First-principles data

compound	symmetry	case	functional	remark	result	experiment
GeBi2Se2Te2	R3m	-	DFT (LDA)	-	lowest zone-center optical phonon frequency (negative if imaginary) 39.36 cm^-1	-
Bi2In2As3Br3	-	neutral As_In center (next to 1 As and 5 Br) in a sheet, 20-atom cell	rVV10	doubtful	electron affinity χ 5.06 eV	-
CrPCl	P3m1	sheet, 1 layer	DFT (LDA)	-	cleaving energy 0.40 J/m^2	-
hcp Hf	P63/mmc	(0001) surface, 17.7 Å film	DFT-PBE	-	density of states N(E) averaged over approximately E_F ± 0.2 eV 1.057 states/eV per atom	-
KMo3Se3	P63/m	P_Se center, 1 in 12	optB86b-vdW	doubtful: it includes the strain energy of another functional's geometry	substitutional energy 0.55 eV	-
RuCuAl4	I422	Ni_Cu center, 1 in 4	TPSS	-	density of states N(E) averaged over approximately E_F ± 0.4 eV 0.490 states/eV per atom	-
Cs2HgTeS	Pmc21	-	PBE+D3(BJ)	doubtful: it includes the strain energy of another functional's geometry	enthalpy of mixing ΔH_mix from the Pbam end members Cs2HgS2 and Cs2HgTe2 12.66 meV atom⁻¹	-
Ta	Im-3m	(001) surface, 14.8 Å film	DFT-PBEsol	-	surface formation energy 2.78 J/m^2	Ta (bcc, Im-3m): mean surface energy 2.8 J/m²
SnSi2Ge3	P3m1	-	PET-OMAD-S (machine-learned potential)	-	incompressibility 64 GPa	-
In2AlPAs2	Cm	-	PET-MAD-S 1.6 (machine-learned potential)	without LO-TO splitting	highest Γ-point phonon frequency 403 cm^-1	-
PtCuAl3	P3m1	-	DFT-PBE	-	E_form -0.60 eV/atom	-
SnSSe	R3m	neutral Se_Sn center (site 2 of 2), 24-atom cell, from the pure elements	DFT (LDA)	-	E_f 1.51 eV	-
NaBeAs	P63/mmc	(11-20)-oriented surface, 9.6 Å film	DFT-r2SCAN	-	E_vac − E_VBM 4.77 eV	-
Ti2CN	Pmmn	-	DFT-PBEsol	-	density of states N(E) averaged over approximately E_F ± 0.4 eV 0.277 states/eV per atom	-
In2ScSbSe3Te3	Imm2	-	DFT-PBEsol	-	density of states N(E) averaged over approximately E_F ± 0.4 eV 0.427 states/eV per atom	-
tantalum(V) oxide	Cmmm	(010)-oriented surface, 19.5 Å film	PBE0@PBE	-	E_vac − E_VBM 7.21 eV	-
AuInSeTe	R3m	(11-20)-oriented surface, 6.8 Å film	rev-vdW-DF2	-	electron affinity χ 4.77 eV	-
ordered In0.5Ga0.5S	P-6m2	neutral V_In center, 32-atom cell	DFT (LDA)	-	computed maximum bandgap in the neighbourhood of the Fermi energy 0.556 eV; computed highest occupied to lowest unoccupied eigenvalue gap 0.000 eV	-
CuAgO	Cmme	-	DFT-PBE	-	computed E_gap 0.24 eV	-
Au3NbSe3S	R3m	W_Nb center, 1 in 4	DFT-PBE	-	lattice constant a 8.520 Å; c 10.78 Å; average distance from the impurity site to the 4 nearest atoms 2.427 Å; relative change in volume per atom 0.439 %	-
B2 IrAl	Pm-3m	-	PW91	doubtful	density of states N(E) averaged over approximately E_F ± 0.2 eV 0.267 states/eV per atom	-
MoSSe	Cm	2D sheet, 2 layers	r²SCAN+D3(BJ)	doubtful	E_vac − E_VBM 5.46 eV	-
HfMoNi2Si8	P2/m	-	DFT-PBEsol	-	average volume per atom 14.7 Å³ per atom	-
dhcp Al	P63/mmc	(0001) surface, 11.7 Å film	PW91	-	electron work function 4.11 eV	Al (Fm-3m): work function 4.28 eV (clean metal electrode)
CdAl4	R-3m	-	DFT-r2SCAN	doubtful	density of states N(E) averaged over approximately E_F ± 0.4 eV 0.343 states/eV per atom	-
Bi3SbS4Br4	Pm	-	PBE+D3(BJ)	-	ρ 6.218 g cm⁻³; average nearest-neighbor distance 2.742 Å; lattice constant a 8.159 Å; unit-cell edge length b 4.018 Å; c 9.749 Å; lattice parameter β (conventional cell) 90.02 °	-
beta-trisilicon tetranitride	-	neutral Si_i center, 28-atom cell, Si-rich	PBE+D3	doubtful: it includes the strain energy of another functional's geometry	E_f 6.25 eV	-
calcium dichloride	Fm-3m	(110)-oriented surface, 11.7 Å film	rev-vdW-DF2	-	computed E_gap 4.23 eV	bulk CaCl2 (Pnnm): band gap 10.5 eV (single crystal, XPS and quantum yield)
2H-CuInO2	P63/mmc	(11-20) surface, 8.4 Å film	DFT-PBE	-	average nearest-neighbor distance 1.915 Å; extent of the slab's atomic coordinates along the surface normal 6.721 Å; minimum distance between any two atoms 1.827 Å	-
ordered Mg0.5Zn0.5Br2	P2/m	-	PBE+D3(BJ)	-	lowest zone-center optical phonon frequency (negative if imaginary) 69.29 cm^-1	-
TlZn3	Immm	-	DFT-PBEsol	-	average volume per atom 18.5 Å³ per atom	-
ordered Ga0.5Al0.5P	Pmn21	(100)-oriented surface, 5.8 Å film	DFT-PBE	-	E_vac − E_VBM 5.62 eV	-